Simulation summary

rhombohedral S (space group R-3), +2.25% biaxial strain in the (0001) plane by MGGAC (remark: doubtful) → conduction-band effective mass 1.47 m_0
ScRuCuSn (space group F-43m), on the lattice of ScCoCuSn by PBEsol → elastic tensor component C44 86.14 GPa, ν (Hill average) 0.386, polycrystalline longitudinal elastic wave velocity v_l 5.364 km s⁻¹, v_t (polycrystal) 2.311 km s⁻¹, Θ_D (elastic) 315.2 K
ordered SrS0.8Se0.2 (space group No. 12) by HSE06 → enthalpy of formation -2.29 eV atom⁻¹
Ru3Al2Si (space group Cmmm), +4.5% biaxial strain in the (100) plane by r²SCAN+rVV10 → electronic density of states near the Fermi level (within about 0.2 eV) 0.596 states/eV per atom
1T-HfSe2 (space group P-3m1), +4.5% uniaxial strain along [1-100], other dimensions held by HSE06+D3 → conduction-band effective mass 0.48 m_0
SrSnSe2 (strontium tin selenide) (space group No. 8) by PBEsol → enthalpy of formation -1.26 eV atom⁻¹
Pb2FeMoO6 (lead iron molybdenum oxide) (space group No. 123) by PBEsol → total magnetic moment per atom 0.33 Bohr magnetons per atom
C (space group No. 12), uniaxial [100] strain of +1%, laterally clamped by HSE06+BSE → electron–hole binding energy of the lowest direct excitonic state 0.362 eV, real part of the complex refractive index at 589 nm with excitonic effects 2.461; vs experimental value: unstrained C (diamond, Fd-3m): exciton binding energy = 80 meV, or 0.08 eV (298 K); unstrained C (phase not stated): refractive index = 2.42 (at 589 nm, coordination 4)
RbF5 (space group I41/amd), on the lattice of KF5 by r²SCAN+D3(BJ) → conduction-band effective mass 0.43 m_0
Co3Al (space group P4/mmm) by HSE06 → calculated band gap 0.00 eV
Ba2PdTe (barium palladium telluride) (space group No. 166) by rMS-RPBEl → mean atomic volume 40.6 A^3/atom
Sc3CoGa3Ge2 (space group P-62m) by PBEsol+DMFT → max. long-lived d moment (PM state) 0.088 μB, max. instantaneous d moment 1.389 μB, quasiparticle mass renormalisation 1.068
Ag2SnSe3 (silver tin selenide) (space group No. 36) by PBE0 → calculated smallest direct gap 1.382 eV
MoWCu2Rh2 intermetallic (space group No. 44) by HSE06 → calculated band gap 0.00 eV
Co2RhNi2Al5 (space group Amm2) by MS1 → calculated band gap 0.00 eV
WFe3 intermetallic (space group No. 123) by BEEF-vdW → total magnetic moment per atom 1.53 Bohr magnetons per atom